Calculated properties

In<sub>2</sub>O<sub>3</sub>:As (Ia-3, [As] = 9.5×10²⁰ cm⁻³, 3.12% of In sites) (periodic array of neutral dopants, site beside 6 O, at the undoped r2SCAN lattice, lowest competing form, moved to the site beside 6 O, site symmetry 1) was studied in r2SCAN (remark: not checked against measurements), where its ΔE with respect to the energetically preferred structure of site symmetry 1 equals 0.03 eV, its average distance from As to its nearest neighbors equals 2.184 angstrom, its distance from As to its closest neighboring atom equals 1.925 angstrom, its maximum nearest-neighbour distance of As equals 2.451 angstrom and its deviation of the arsenic position from the ideal site equals 0.20 angstrom.